Simulation summary

compound & case & functional & a$_{iso}$(¹⁴N) [MHz] & dipolar hyperfine coupling T of ¹⁴N (A∥ = A$_{iso}$ + 2T) [MHz] & ¹⁴N nuclear quadrupole coupling constant [MHz] & ∫(ρ↑ − ρ↓) dV over the atom's Voronoi cell [electrons] \\
\hline
wurtzite aluminum nitride & vanadium-for-Al substitution, charge -1, spin 3/2, about C1 symmetry, nucleus: N with 3 Al at 1.83 to 1.85 Å and 1 V at 2.07 Å, 2.07 Å from the atom with the most spin & DD-PBE0 on HSE06 geometries & -1.85 & -0.54 & 0.29 & 0.062 \\